First-principles data

WC gives Au2AgIn (space group I-4m2) a volume per atom of 18 A^3/atom.

PET-OMat-S (machine-learned potential) predicts that MgPd$_5$ (space group Cmmm) has a K$_0$ of 138 GPa.

PET-OMat-S (machine-learned potential) predicts that GaMg$_4$Ni (space group I422) has a volume per atom of 18 A^3/atom.

r2SCAN predicts that GeSi$_7$ (space group R3) (keeping the SnSi$_7$ lattice) has a mean NN distance of 2.346 angstrom and a mean bond length between the Ge site and its 4 nearest neighbours of 2.470 angstrom.